With B3LYP-D4/C-PCM with no outer waters, we obtain for aqueous [NbO(O2)2(H2O)2]⁻ (roughly pentagonal bipyramidal, singlet, ligand bound by 4 O; ligand, in any protonation state: peroxide) a distance from Nb to the nearest O donor atom of the ligand of 1.996 Å, a longest bond length from Nb to the ligand's O of 2.023 Å, a bond distance between niobium and the oxo oxygen of 1.756 Å, a shortest Nb–O(water) distance of 2.238 Å and a maximum Nb–O distance to coordinated water of 2.505 Å.